{"compound": "NpRbSe₂", "space_group": "No. 166", "method": "r2SCAN+rVV10", "average volume of rubidium atoms by Bader partitioning [Å3]": 28.6, "average volume of neptunium atoms by Bader partitioning [Å3]": 22.6, "average volume of selenium atoms by Bader partitioning [Å3]": 38.5}
{"compound": "Ni₈NbSc₃", "space_group": "No. 160", "method": "DFT-r2SCAN", "average volume of scandium atoms by Bader partitioning [Å3]": 10.5, "average volume of niobium atoms by Bader partitioning [Å3]": 15.3, "average volume of nickel atoms by Bader partitioning [Å3]": 14.0}
{"compound": "ZrAg₂Rb₂TeS₃", "space_group": "No. 1", "method": "r2SCAN+rVV10", "average volume of rubidium atoms by Bader partitioning [Å3]": 28.9, "average volume of silver atoms by Bader partitioning [Å3]": 22.8, "average volume of zirconium atoms by Bader partitioning [Å3]": 14.4, "average volume of tellurium atoms by Bader partitioning [Å3]": 44.4, "average volume of sulfur atoms by Bader partitioning [Å3]": 32.4}
{"compound": "La4YSe7", "space_group": "Cm", "method": "r2SCAN+rVV10", "average volume of lanthanum atoms by Bader partitioning [Å3]": 22.4, "average volume of yttrium atoms by Bader partitioning [Å3]": 15.6, "average volume of selenium atoms by Bader partitioning [Å3]": 34.6}
{"compound": "CuP₂", "space_group": "No. 33", "method": "DFT-r2SCAN", "average volume of copper atoms by Bader partitioning [Å3]": 14.4, "average volume of phosphorus atoms by Bader partitioning [Å3]": 19.4}
{"compound": "PdCsPS₄", "space_group": "No. 140", "method": "r2SCAN+rVV10", "average volume of cesium atoms by Bader partitioning [Å3]": 37.6, "average volume of palladium atoms by Bader partitioning [Å3]": 23.9, "average volume of phosphorus atoms by Bader partitioning [Å3]": 10.7, "average volume of sulfur atoms by Bader partitioning [Å3]": 31.9}
{"compound": "AcOI", "space_group": "No. 129", "method": "r2SCAN+rVV10", "average volume of actinium atoms by Bader partitioning [Å3]": 23.4, "average volume of oxygen atoms by Bader partitioning [Å3]": 14.4, "average volume of iodine atoms by Bader partitioning [Å3]": 45.7}
{"compound": "HgPo", "space_group": "No. 225", "method": "r2SCAN+rVV10", "average volume of mercury atoms by Bader partitioning [Å3]": 26.3, "average volume of polonium atoms by Bader partitioning [Å3]": 33.4}
{"compound": "Sc₂BiCaO₆", "space_group": "No. 146", "method": "DFT-r2SCAN", "average volume of calcium atoms by Bader partitioning [Å3]": 12.1, "average volume of bismuth atoms by Bader partitioning [Å3]": 16.4, "average volume of scandium atoms by Bader partitioning [Å3]": 8.5, "average volume of oxygen atoms by Bader partitioning [Å3]": 14.3}
{"compound": "AlYSe₃", "space_group": "No. 6", "method": "r2SCAN+rVV10", "average volume of yttrium atoms by Bader partitioning [Å3]": 15.3, "average volume of aluminum atoms by Bader partitioning [Å3]": 6.1, "average volume of selenium atoms by Bader partitioning [Å3]": 38.4}
{"compound": "C8H20Cl3NPd", "space_group": "C2/m", "method": "r2SCAN+rVV10", "average volume of nitrogen atoms by Bader partitioning [Å3]": 7.3, "average volume of hydrogen atoms by Bader partitioning [Å3]": 6.2, "average volume of palladium atoms by Bader partitioning [Å3]": 19.8, "average volume of carbon atoms by Bader partitioning [Å3]": 8.7, "average volume of chlorine atoms by Bader partitioning [Å3]": 30.3}
{"compound": "KCd₃Cl₇·4H₂O", "space_group": "No. 11", "method": "r2SCAN+rVV10", "average volume of potassium atoms by Bader partitioning [Å3]": 20.3, "average volume of cadmium atoms by Bader partitioning [Å3]": 15.6, "average volume of oxygen atoms by Bader partitioning [Å3]": 18.3, "average volume of hydrogen atoms by Bader partitioning [Å3]": 2.1, "average volume of chlorine atoms by Bader partitioning [Å3]": 29.6}
{"compound": "VNiPt", "space_group": "Pmmn", "method": "DFT-r2SCAN", "average volume of vanadium atoms by Bader partitioning [Å3]": 9.3, "average volume of nickel atoms by Bader partitioning [Å3]": 12.0, "average volume of platinum atoms by Bader partitioning [Å3]": 17.4}
{"compound": "Pt₂Ni", "space_group": "No. 62", "method": "DFT-r2SCAN", "average volume of nickel atoms by Bader partitioning [Å3]": 10.4, "average volume of platinum atoms by Bader partitioning [Å3]": 16.0}
{"compound": "CsMgAt3", "space_group": "P63/mmc", "method": "r2SCAN+rVV10", "average volume of cesium atoms by Bader partitioning [Å3]": 42.5, "average volume of magnesium atoms by Bader partitioning [Å3]": 6.8, "average volume of astatine atoms by Bader partitioning [Å3]": 55.9}
{"compound": "Ta₂NaTe₄", "space_group": "No. 12", "method": "r2SCAN+rVV10", "average volume of sodium atoms by Bader partitioning [Å3]": 10.1, "average volume of tantalum atoms by Bader partitioning [Å3]": 16.0, "average volume of tellurium atoms by Bader partitioning [Å3]": 36.4}
{"compound": "C₁₂H₈Cl₂N₂O₅", "space_group": "No. 2", "method": "r2SCAN+rVV10", "average volume of carbon atoms by Bader partitioning [Å3]": 9.3, "average volume of hydrogen atoms by Bader partitioning [Å3]": 4.7, "average volume of oxygen atoms by Bader partitioning [Å3]": 15.8, "average volume of nitrogen atoms by Bader partitioning [Å3]": 10.6, "average volume of chlorine atoms by Bader partitioning [Å3]": 28.1}
{"compound": "Th3Ir2Ge4", "space_group": "C2/m", "method": "DFT-r2SCAN", "average volume of thorium atoms by Bader partitioning [Å3]": 22.2, "average volume of iridium atoms by Bader partitioning [Å3]": 24.8, "average volume of germanium atoms by Bader partitioning [Å3]": 20.1}
{"compound": "Zn₆AuCu", "space_group": "No. 2", "method": "DFT-r2SCAN", "average volume of copper atoms by Bader partitioning [Å3]": 14.5, "average volume of gold atoms by Bader partitioning [Å3]": 21.2, "average volume of zinc atoms by Bader partitioning [Å3]": 13.3}
{"compound": "SnPdTe", "space_group": "No. 29", "method": "DFT-r2SCAN", "average volume of palladium atoms by Bader partitioning [Å3]": 20.3, "average volume of tin atoms by Bader partitioning [Å3]": 22.3, "average volume of tellurium atoms by Bader partitioning [Å3]": 28.3}
{"compound": "SnCd₂Cs₃Cl₉", "space_group": "No. 164", "method": "r2SCAN+rVV10", "average volume of cesium atoms by Bader partitioning [Å3]": 38.5, "average volume of cadmium atoms by Bader partitioning [Å3]": 15.5, "average volume of tin atoms by Bader partitioning [Å3]": 20.2, "average volume of chlorine atoms by Bader partitioning [Å3]": 31.6}
{"compound": "La3CoInS7", "space_group": "P63", "method": "DFT-r2SCAN", "average volume of lanthanum atoms by Bader partitioning [Å3]": 20.9, "average volume of cobalt atoms by Bader partitioning [Å3]": 11.3, "average volume of indium atoms by Bader partitioning [Å3]": 17.4, "average volume of sulfur atoms by Bader partitioning [Å3]": 27.5}
{"compound": "AmZnFrSe₃", "space_group": "No. 63", "method": "r2SCAN+rVV10", "average volume of francium atoms by Bader partitioning [Å3]": 42.4, "average volume of zinc atoms by Bader partitioning [Å3]": 14.5, "average volume of americium atoms by Bader partitioning [Å3]": 20.9, "average volume of selenium atoms by Bader partitioning [Å3]": 36.9}
{"compound": "AlZn₂Mg₃", "space_group": "No. 227", "method": "DFT-r2SCAN", "average volume of magnesium atoms by Bader partitioning [Å3]": 9.7, "average volume of zinc atoms by Bader partitioning [Å3]": 31.5, "average volume of aluminum atoms by Bader partitioning [Å3]": 17.1}
{"compound": "C16H16ClN3O4", "space_group": "P-1", "method": "r2SCAN+rVV10", "average volume of carbon atoms by Bader partitioning [Å3]": 8.8, "average volume of hydrogen atoms by Bader partitioning [Å3]": 6.4, "average volume of oxygen atoms by Bader partitioning [Å3]": 16.2, "average volume of nitrogen atoms by Bader partitioning [Å3]": 12.5, "average volume of chlorine atoms by Bader partitioning [Å3]": 30.7}
{"compound": "HgTl₂CsBr₆", "space_group": "No. 8", "method": "r2SCAN+rVV10", "average volume of cesium atoms by Bader partitioning [Å3]": 41.5, "average volume of thallium atoms by Bader partitioning [Å3]": 29.2, "average volume of mercury atoms by Bader partitioning [Å3]": 24.1, "average volume of bromine atoms by Bader partitioning [Å3]": 38.5}
{"compound": "KGaSe₂O₈", "space_group": "No. 12", "method": "DFT-r2SCAN", "average volume of potassium atoms by Bader partitioning [Å3]": 20.1, "average volume of gallium atoms by Bader partitioning [Å3]": 6.8, "average volume of selenium atoms by Bader partitioning [Å3]": 8.3, "average volume of oxygen atoms by Bader partitioning [Å3]": 15.8}
{"compound": "SnAg₁₅Mg₄", "space_group": "No. 123", "method": "DFT-r2SCAN", "average volume of magnesium atoms by Bader partitioning [Å3]": 6.2, "average volume of silver atoms by Bader partitioning [Å3]": 20.6, "average volume of tin atoms by Bader partitioning [Å3]": 20.4}
{"compound": "MoFeF₅", "space_group": "No. 15", "method": "r2SCAN+U", "average volume of iron atoms by Bader partitioning [Å3]": 10.5, "average volume of molybdenum atoms by Bader partitioning [Å3]": 13.2, "average volume of fluorine atoms by Bader partitioning [Å3]": 15.4}
{"compound": "CrMnLaSr₃O₈", "space_group": "No. 38", "method": "r2SCAN+U", "average volume of strontium atoms by Bader partitioning [Å3]": 15.8, "average volume of lanthanum atoms by Bader partitioning [Å3]": 18.1, "average volume of manganese atoms by Bader partitioning [Å3]": 6.5, "average volume of chromium atoms by Bader partitioning [Å3]": 7.4, "average volume of oxygen atoms by Bader partitioning [Å3]": 12.9}
{"compound": "FeMgSc₃", "space_group": "No. 51", "method": "DFT-r2SCAN", "average volume of scandium atoms by Bader partitioning [Å3]": 16.2, "average volume of magnesium atoms by Bader partitioning [Å3]": 22.1, "average volume of iron atoms by Bader partitioning [Å3]": 32.0}
{"compound": "Al₂CuRh₄Fe", "space_group": "No. 123", "method": "DFT-r2SCAN", "average volume of iron atoms by Bader partitioning [Å3]": 9.8, "average volume of rhodium atoms by Bader partitioning [Å3]": 18.5, "average volume of copper atoms by Bader partitioning [Å3]": 10.5, "average volume of aluminum atoms by Bader partitioning [Å3]": 5.4}